Computed values

formula; system; functional; remark; result
zinc blende GaP; H in an interstitial position neighboring a missing P atom, charge +1, spin 1/2, about Cs symmetry, nucleus: Ga with 4 P at 2.36 Å, 3.86 Å from the atom with the most spin; DD-PBE0 on HSE06 geometries; this charge is never the stable one; local spin population from Voronoi analysis 0.021 electrons
H_i in the interfacial region of GeO2 on Ge(111); site in a-GeO2 at 1.2 Å from interface no. 1, coordinated by 1 O in the +1 state and by 1 O in the -1 state; HSE06; "one site in one model; the H stays a proton, with its electrons on the stack's own atoms"; "net spin magnetic moment in charge state -1 0.00 μ_B; shortest bond length of the H atom, to O, charge state -1 0.972 Å; IAO-based partial atomic charge on H at total charge -1 0.38 e"
α-quartz SiO2; As dopant on a Si site neighboring an Al dopant on a Si site, lowest-energy configuration for each charge state; HSEsol; not checked against measurements; "lowest eigenvalue of the elastic dipole tensor in charge state 0 (positive for lattice expansion) -1.3 eV; median of the three elastic dipole tensor eigenvalues for the defect with charge 0 (positive when the crystal tends to expand) 0.9 eV; elastic dipole tensor, max. principal value (q = 0, > 0 for expansion) 2.7 eV"
elimination of one N(CH3)2 ligand from surface-bound Al(N(CH3)2)2(cyclopentadienyl), leaving Al(N(CH3)2)(cyclopentadienyl)* and N(CH3)2* on the Al-terminated (10-11) face of Ni2Al3; -; harmonic transition-state theory on optB88-vdW//rev-vdW-DF2; the same calculation in rev-vdW-DF2 missed its lab check on barriers; "base-10 logarithm of the per-site reverse rate constant in s⁻¹ at 300 °C and unit coverages 2.7; log₁₀ of the surface reaction probability per collision from the gas phase at 300 °C 0.0"